First-principles data

| compound | symmetry | case | method | result | expt. |
|---|---|---|---|---|---|
| ordered SnGe0.5Si1.5N4 | C2/m | - | revPBE0 | calculated widest gap near the Fermi level 3.099 eV; calculated gap between filled and empty levels 3.099 eV | - |
| ferric chloride | P1 | - | HSE06+D3(BJ) | calculated widest gap near the Fermi level 3.263 eV; calculated gap between filled and empty levels 3.263 eV; largest spin moment on one atom 3.955 μB | FeCl3 (R-3): ordered moment = 4.3 μB (for Fe, 4.2 K) |
| Al2O3 | Pbcn | Zr substituting for Al, 1 in 16 | HSE06 | calculated widest gap near the Fermi level 5.288 eV; calculated gap between filled and empty levels 1.712 eV; net spin moment of the cell 1 μB; largest spin moment on one atom 0.718 μB | undoped Al2O3 (sapphire, R-3c): band gap = 8.86 eV (perpendicular orientation) |
| Sr2TeBr2 | P-3m1 | Se substituting for Br, 1 in 12 | vdW-DF-cx | calculated widest gap near the Fermi level 2.883 eV; calculated gap between filled and empty levels 0.172 eV | - |
| B5Ga2P6Sb | R3m | - | HSE06 | calculated widest gap near the Fermi level 0.647 eV; calculated gap between filled and empty levels 0.647 eV | - |
| I3Li2Tl | P-4m2 | thallium-site mercury, sublattice concentration 1/4 | PBEsol | calculated widest gap near the Fermi level 1.555 eV; calculated gap between filled and empty levels 0.000 eV | - |
| ZrSn3S8 | P-3m1 | Se substituting for S (site 4 of 4), 1 in 24 | HSE06+D3(BJ) | calculated widest gap near the Fermi level 1.869 eV; calculated gap between filled and empty levels 1.869 eV | - |
| ordered Cd0.75Hg0.25S0.75Te0.25 | Pmm2 | - | TASK | calculated widest gap near the Fermi level 1.186 eV; calculated gap between filled and empty levels 1.186 eV | - |
| half-Heusler AlLiSi | - | silicon-site germanium, sublattice concentration 1/16 | HSE06 | calculated widest gap near the Fermi level 0.435 eV; calculated gap between filled and empty levels 0.435 eV | - |
| ordered Ga0.25Al0.75P0.5As0.5 | P3m1 | neutral aluminum antisite on the phosphorus site (next to 4 Al), supercell of 32 atoms | LDA | calculated widest gap near the Fermi level 0.303 eV; calculated gap between filled and empty levels 0.000 eV | - |
| H2HfSe | R-3m | - | HISS | calculated widest gap near the Fermi level 1.638 eV; calculated gap between filled and empty levels 1.638 eV | - |
| ordered Cd0.4Zn0.6S | Cm | neutral vacancy on the sulfur sublattice (site 2 of 5), supercell of 30 atoms | HISS | calculated widest gap near the Fermi level 2.833 eV; calculated gap between filled and empty levels 2.833 eV | - |